Relaxed structures from a DFT study of these cases:
- Si on Zn's site with added H near the interface of amorphous Al2O3 on ZnO(11-20)
- Si on Zn's site near the interface of amorphous Al2O3 on ZnO(11-20)

They can include metastable forms and reference structures, such as a clean host or a free molecule. Learned potentials proposed many of the starting structures, and made any amorphous part.

A periodic cell (Al50HO139SiZn63, charge +3), relaxed in HSE06:
254
Lattice="11.2082 0 0 0 10.4233 0 0 0 24.4161" pbc="T T T"
Zn 7.541 2.701 0.223
O 3.946 7.162 0.488
O 9.667 1.757 0.552
Zn 3.834 5.157 0.594
O 7.56 10.041 0.593
Zn 9.552 10.218 0.566
O 1.865 4.622 0.725
O 7.572 4.588 0.706
Zn 1.994 7.908 0.743
O 3.784 2.08 0.831
Zn 1.864 2.623 0.762
O 9.469 7.281 0.8
Zn 7.629 7.922 0.796
O 2.016 9.807 0.79
Zn 3.758 0.07 0.919
Zn 9.324 5.247 0.895
O 6.716 2.062 2.222
Zn 10.349 2.517 2.233
Zn 6.648 5.183 2.243
Zn 4.835 7.79 2.227
Zn 6.735 0.113 2.304
O 10.415 4.515 2.344
O 4.734 4.639 2.272
O 6.69 7.187 2.341
O 4.881 9.781 2.335
O 10.392 9.768 2.323
Zn 1.045 10.393 2.322
O 1.044 1.961 2.366
Zn 4.88 2.669 2.38
Zn 1.045 5.217 2.439
O 1.128 7.172 2.411
Zn 10.483 7.809 2.386
O 9.489 1.946 3.925
Zn 7.627 2.603 3.853
O 7.599 4.575 3.923
Zn 3.883 5.21 3.933
O 3.925 7.191 3.903
Zn 7.639 7.784 3.936
O 7.628 9.773 3.921
Zn 3.928 10.383 3.947
Zn 9.495 10.391 3.935
O 3.916 1.947 3.961
Zn 2.034 2.552 3.951
O 2.034 4.534 3.99
Zn 9.474 5.149 3.962
O 9.505 7.134 3.976
Zn 2.058 7.82 3.986
O 2.05 9.792 3.973
Zn 10.443 2.543 5.523
Zn 4.87 2.576 5.541
Zn 6.713 5.17 5.534
Zn 4.869 7.765 5.516
O 1.11 1.931 5.605
O 6.732 1.935 5.553
O 10.443 4.521 5.582
O 4.834 4.555 5.566
Zn 1.097 5.154 5.589
O 1.121 7.135 5.61
O 6.729 7.151 5.592
Zn 10.456 7.755 5.557
O 4.884 9.746 5.589
O 10.438 9.739 5.582
Zn 1.092 10.376 5.557
Zn 6.754 10.382 5.554
Zn 7.693 2.53 7.14
Zn 3.893 10.392 7.096
O 3.933 1.922 7.2
O 9.55 1.888 7.201
Zn 2.059 2.569 7.18
O 2.055 4.538 7.228
O 7.658 4.507 7.162
Zn 3.918 5.148 7.177
Zn 9.534 5.13 7.198
O 3.951 7.144 7.19
O 9.543 7.117 7.212
Zn 2.066 7.732 7.196
Zn 7.682 7.74 7.177
O 2.079 9.714 7.171
O 7.665 9.726 7.24
Zn 9.561 10.336 7.217
Zn 4.928 2.507 8.746
Zn 6.71 5.11 8.737
O 6.77 1.867 8.836
Zn 10.508 2.51 8.776
O 4.842 4.456 8.837
O 10.49 4.479 8.826
O 6.723 7.114 8.837
Zn 4.869 7.697 8.785
Zn 10.518 7.714 8.779
Zn 6.792 10.345 8.838
Zn 1.216 10.361 8.772
O 1.189 1.896 8.862
Zn 1.144 5.116 8.857
O 1.189 7.118 8.89
O 10.587 9.703 8.854
O 4.799 9.835 8.933
O 7.652 4.484 10.338
O 2.481 9.765 10.286
Si 4.023 10.31 10.331
O 4.023 1.557 10.426
O 9.602 1.834 10.435
Zn 7.735 2.504 10.408
Zn 3.92 5.093 10.436
O 9.607 7.028 10.385
O 3.98 7.059 10.409
Zn 7.725 7.506 10.439
Zn 2.149 7.756 10.443
O 7.885 9.552 10.366
Zn 2.096 2.453 10.478
O 2.075 4.433 10.488
Zn 9.55 5.038 10.453
Zn 9.777 10.298 10.51
H 7.777 9.617 11.335
O 4.912 9.66 11.53
Zn 10.612 2.426 12.004
Zn 6.784 5.082 12.015
Zn 10.478 7.587 12.038
Zn 4.877 7.696 12.034
O 6.746 1.825 12.088
O 10.533 4.379 12.066
O 4.867 4.475 12.125
Zn 1.151 5.124 12.149
O 1.293 1.802 12.161
Zn 4.864 2.477 12.192
O 6.742 7.076 12.208
O 1.246 7.193 12.171
O 10.481 9.573 12.241
Zn 1.034 10.34 12.61
Zn 6.308 10.378 12.664
O 8.026 4.144 13.104
O 7.931 9.34 13.109
O 9.225 6.535 13.156
O 2.667 9.433 13.244
O 9.302 1.544 13.396
Al 7.77 2.481 13.441
O 2.424 4.281 13.403
O 3.742 6.825 13.399
O 3.639 1.669 13.462
Al 9.667 4.851 13.638
Al 3.987 5.078 13.632
Al 7.876 7.591 13.588
Al 2.247 7.754 13.573
Al 2.127 2.547 13.744
Al 9.483 9.963 13.933
Al 3.696 0.078 14.213
O 0.518 2.944 14.329
O 0.153 5.623 14.338
O 5.413 10.158 14.412
O 11.14 0.267 14.544
Al 10.362 1.985 14.826
O 6.708 2.051 14.769
O 4.888 4.279 14.896
O 9.691 8.359 14.86
O 1.224 8.156 15.021
O 9.484 3.712 15.069
Al 10.953 7.138 15.138
O 7.372 7.255 15.237
Al 1.252 4.448 15.272
Al 6.755 0.363 15.426
O 8.519 0.115 15.478
O 2.562 0.299 15.619
O 2.472 2.989 15.743
O 2.723 5.583 15.709
Al 0.973 9.848 15.718
Al 6.079 3.247 15.927
Al 3.713 4.184 16.307
O 4.877 7.756 16.314
O 6.848 4.829 16.378
Al 6.201 6.508 16.446
Al 8.707 7.641 16.457
O 10.192 1.839 16.583
O 10.203 6.651 16.645
Al 10.038 3.601 16.756
O 0.372 4.444 16.833
Al 3.156 1.556 16.912
O 4.604 2.703 16.913
O 6.282 0.013 17.046
Al 3.419 6.785 17.005
Al 9.464 0.217 17.082
O 11.17 9.817 17.183
O 7.186 2.571 17.278
O 4.585 5.439 17.451
O 1.719 6.895 17.708
O 7.34 7.008 17.732
O 8.857 8.944 17.672
Al 4.998 9.115 17.674
O 3.878 0.065 17.826
Al 7.455 4.214 17.893
Al 0.177 5.969 17.975
O 9.18 4.356 18.107
Al 6.975 1.151 18.282
O 2.119 1.62 18.404
O 3.893 7.891 18.474
O 8.665 0.778 18.613
O 2.815 4.168 18.784
Al 11.072 9.057 18.83
Al 7.659 8.325 18.872
Al 4.528 4.536 19.026
Al 1.327 3.094 19.105
O 10.678 7.332 19.107
Al 2.8 0.164 19.212
O 6.281 4.155 19.203
Al 2.343 7.691 19.171
O 6.159 9.246 19.156
O 0.384 4.763 19.343
O 1.61 9.274 19.291
O 10.88 2.406 19.379
Al 9.975 3.963 19.73
O 6.265 1.504 19.945
Al 9.687 1.287 20.092
O 10.371 9.971 20.168
O 8.632 2.804 20.266
O 2.16 6.644 20.475
O 8.149 7.787 20.457
Al 5.693 10.31 20.515
Al 6.971 3.143 20.553
Al 9.78 6.99 20.641
O 3.894 10.337 20.649
Al 2.363 4.836 20.691
O 1.818 3.077 20.846
O 4.21 4.765 20.751
O 9.474 5.253 20.859
O 11.036 7.656 21.743
O 6.873 4.41 21.787
O 6.646 9.671 21.842
O 10.129 1.189 21.945
Al 10.876 9.945 21.938
O 1.376 0.195 21.994
Al 5.287 5.101 22.102
O 5.453 6.86 22.117
Al 1.595 7.109 22.14
Al 7.096 7.802 22.096
Al 1.656 1.995 22.182
Al 3.118 10.126 22.347
O 1.855 5.29 22.363
Al 8.671 4.959 22.472
O 2.925 8.288 22.512
O 3.296 1.585 22.715
O 8.495 6.81 22.718
O 8.781 3.311 23.053
Al 10.116 2.286 23.34
Al 4.576 7.931 23.385
O 10.173 9.238 23.419
O 0.671 2.789 23.46
O 4.627 4.167 23.474
O 10.302 5.324 23.55
Al 10.229 7.38 23.524
O 6.129 1.571 23.623
O 4.518 9.814 23.554
Al 6.365 10.16 23.612
Al 4.559 2.393 23.662
Al 0.843 5.083 23.749
O 6.39 8.246 23.787
O 0.866 6.99 23.892

A periodic cell (Al50HO139SiZn63, charge +3), relaxed in HSE06:
254
Lattice="11.2082 0 0 0 10.4233 0 0 0 24.4161" pbc="T T T"
Zn 7.546 2.71 0.222
O 9.664 1.785 0.54
O 3.935 7.17 0.493
Zn 3.833 5.161 0.576
O 7.543 10.052 0.594
Zn 9.539 10.246 0.579
Zn 1.843 2.631 0.729
O 1.846 4.641 0.74
O 7.554 4.599 0.704
O 3.777 2.111 0.802
O 9.445 7.314 0.817
Zn 1.997 7.939 0.782
Zn 7.602 7.949 0.819
O 2.009 9.837 0.807
Zn 3.753 0.098 0.916
Zn 9.294 5.279 0.928
O 6.704 2.085 2.214
Zn 10.338 2.544 2.237
Zn 6.632 5.2 2.248
Zn 4.816 7.81 2.246
Zn 1.03 0.002 2.337
Zn 6.715 0.137 2.307
O 4.715 4.659 2.267
O 4.861 9.803 2.34
O 10.376 9.8 2.335
O 1.035 1.994 2.354
Zn 4.863 2.688 2.37
O 10.396 4.545 2.363
O 1.111 7.195 2.428
O 6.67 7.204 2.357
Zn 10.465 7.84 2.409
Zn 1.031 5.237 2.467
O 9.476 1.976 3.928
Zn 7.61 2.631 3.852
O 7.578 4.604 3.932
Zn 3.869 5.234 3.94
O 3.905 7.216 3.919
O 7.605 9.8 3.92
O 3.898 1.975 3.951
Zn 2.014 2.579 3.955
O 2.018 4.561 4.012
Zn 9.455 5.179 3.988
O 9.486 7.166 3.994
Zn 2.036 7.847 4.012
Zn 7.617 7.81 3.957
O 2.023 9.821 3.99
Zn 3.904 10.408 3.955
Zn 9.474 10.419 3.955
O 6.71 1.972 5.544
Zn 4.846 2.607 5.537
Zn 10.423 2.573 5.537
Zn 4.843 7.796 5.542
O 1.094 1.964 5.611
O 4.81 4.587 5.581
O 10.422 4.553 5.604
Zn 1.079 5.184 5.615
Zn 6.692 5.2 5.551
O 1.099 7.166 5.632
O 6.704 7.181 5.609
Zn 10.431 7.788 5.586
O 4.847 9.78 5.601
O 10.413 9.774 5.603
Zn 1.067 10.407 5.58
Zn 6.722 10.415 5.552
Zn 7.677 2.572 7.131
Zn 3.856 10.417 7.121
O 9.536 1.926 7.216
O 3.908 1.955 7.196
Zn 2.033 2.599 7.196
O 7.634 4.55 7.182
Zn 3.899 5.186 7.201
Zn 9.515 5.164 7.228
O 3.924 7.182 7.219
O 9.521 7.151 7.237
Zn 2.035 7.769 7.225
Zn 7.656 7.776 7.202
O 2.031 9.752 7.208
O 7.639 9.761 7.209
Zn 9.533 10.367 7.25
O 2.035 4.57 7.255
Zn 4.93 2.562 8.705
O 6.754 1.916 8.812
Zn 10.493 2.537 8.802
Zn 6.705 5.175 8.772
Zn 4.854 7.737 8.817
Zn 10.473 7.757 8.821
Zn 1.143 10.386 8.814
Zn 6.801 10.373 8.837
O 1.177 1.927 8.886
O 4.826 4.503 8.867
O 10.466 4.514 8.86
Zn 1.12 5.15 8.884
O 1.152 7.153 8.916
O 6.709 7.168 8.872
O 10.511 9.743 8.917
O 4.753 9.871 8.938
O 2.442 9.805 10.315
Si 3.996 10.328 10.345
O 4.002 1.589 10.441
Zn 7.777 2.543 10.358
O 7.636 4.512 10.359
O 9.542 7.084 10.422
O 7.691 9.697 10.431
O 9.627 1.853 10.464
Zn 2.08 2.494 10.493
O 2.064 4.465 10.515
Zn 3.911 5.142 10.48
Zn 9.519 5.095 10.485
O 3.967 7.105 10.454
Zn 7.683 7.726 10.48
Zn 2.13 7.784 10.457
Zn 9.565 10.282 10.576
O 4.876 9.721 11.566
O 6.798 1.836 12.012
Zn 10.627 2.434 12.04
Zn 4.971 2.503 11.968
Zn 6.785 5.114 12.041
O 10.519 4.393 12.091
Zn 10.443 7.592 12.071
Zn 4.862 7.756 12.095
Zn 6.727 10.23 12.106
O 1.383 1.783 12.226
O 4.854 4.471 12.161
Zn 1.137 5.133 12.184
O 1.225 7.201 12.184
O 6.717 7.101 12.257
O 10.452 9.57 12.276
Zn 1.008 10.316 12.58
O 8.008 4.142 13.141
O 9.222 6.54 13.223
O 2.669 9.434 13.214
O 7.945 9.322 13.321
O 9.316 1.562 13.398
Al 7.762 2.457 13.407
O 2.408 4.25 13.43
O 3.731 6.803 13.432
O 3.778 1.748 13.593
Al 7.84 7.572 13.632
Al 2.248 7.749 13.562
Al 9.649 4.844 13.677
Al 3.963 5.05 13.721
Al 2.071 2.533 13.799
Al 9.528 9.92 13.994
H 4.287 2.285 14.245
Al 3.781 10.369 14.209
O 0.467 2.956 14.336
O 0.185 5.612 14.369
O 5.444 10.058 14.369
O 11.182 0.27 14.553
O 6.725 1.984 14.737
Al 10.329 1.97 14.856
O 4.847 4.111 14.909
O 1.283 8.133 15.041
O 9.783 8.357 14.964
O 9.483 3.726 15.125
Al 11.012 7.118 15.18
Al 6.809 0.24 15.304
Al 1.272 4.432 15.283
O 7.429 7.219 15.297
O 8.607 0.15 15.512
O 2.623 0.23 15.59
O 2.465 2.889 15.701
O 2.785 5.503 15.722
Al 1.005 9.827 15.713
Al 6.122 3.178 15.921
O 4.927 7.721 16.299
O 6.885 4.78 16.356
Al 3.665 4.06 16.47
Al 6.245 6.458 16.487
Al 8.776 7.609 16.487
O 10.258 1.839 16.622
O 10.273 6.61 16.687
O 4.66 2.526 16.823
Al 10.081 3.592 16.785
Al 3.206 1.44 16.905
O 0.436 4.404 16.888
Al 3.49 6.745 16.988
O 6.354 10.367 16.977
Al 9.522 0.206 17.097
O 0.018 9.801 17.192
O 7.241 2.55 17.281
O 4.697 5.439 17.432
Al 5.07 9.076 17.637
O 1.799 6.84 17.722
O 8.928 8.912 17.708
O 7.396 6.96 17.77
O 3.93 10.417 17.829
Al 7.503 4.194 17.886
Al 0.247 5.953 17.996
O 9.242 4.365 18.144
Al 7.007 1.098 18.228
O 2.975 3.946 18.336
O 2.127 1.504 18.376
O 3.968 7.846 18.477
O 8.702 0.765 18.612
Al 11.108 9.028 18.829
Al 7.702 8.305 18.878
Al 1.427 3.04 19.009
Al 4.552 4.514 18.977
O 10.732 7.294 19.132
O 6.213 9.244 19.136
Al 2.844 0.096 19.207
O 6.297 4.127 19.186
Al 2.416 7.666 19.17
O 1.649 9.225 19.288
O 10.947 2.424 19.38
O 0.581 4.759 19.407
Al 10.045 3.956 19.756
O 6.307 1.48 19.913
Al 9.726 1.285 20.07
O 10.415 9.966 20.154
O 8.681 2.81 20.259
Al 7.005 3.115 20.529
O 2.148 6.685 20.512
O 8.174 7.777 20.469
Al 5.729 10.299 20.494
O 4.087 4.801 20.645
O 3.931 10.308 20.645
Al 2.199 4.889 20.744
Al 9.803 6.997 20.655
O 1.937 3.078 20.762
O 9.556 5.249 20.883
O 6.836 4.399 21.744
O 11.031 7.698 21.764
O 6.658 9.663 21.84
O 10.134 1.186 21.923
Al 10.887 9.947 21.932
O 1.396 0.199 21.959
Al 5.231 5.099 22.009
Al 1.69 2.002 22.124
O 5.436 6.856 22.094
Al 7.091 7.794 22.096
Al 1.575 7.164 22.169
Al 3.139 10.134 22.337
O 1.775 5.324 22.394
Al 8.684 4.967 22.478
O 2.925 8.304 22.532
O 3.32 1.584 22.678
O 8.495 6.808 22.716
O 8.785 3.315 23.03
Al 10.125 2.287 23.318
O 0.688 2.755 23.408
O 4.576 4.184 23.403
Al 4.576 7.932 23.391
O 10.162 9.27 23.426
Al 10.202 7.421 23.549
O 6.132 1.586 23.61
Al 4.562 2.409 23.634
O 10.283 5.345 23.592
O 4.524 9.82 23.56
Al 6.363 10.168 23.604
Al 0.814 5.167 23.813
O 6.387 8.236 23.779
O 0.845 7.044 23.923
